Computed values

crystal; symmetry; method; result
LaIr2Si2N; I4/mmm; r2SCAN; "n(La 5d) per atom summed over filled states 1.8; La 5d-band center vs. EF (occupied states) -3.16 eV; n(La 4f) per atom summed over filled states 0.2; La 4f-band center vs. EF (occupied states) -2.23 eV; n(Ir 5d) per atom summed over filled states 8.1; Ir 5d-band center vs. EF (occupied states) -3.66 eV"
cubic K2YPuO6; Fm-3m, cubic; r2SCAN; size of the spin moment per plutonium atom with spin-orbit interaction included 1.07 μB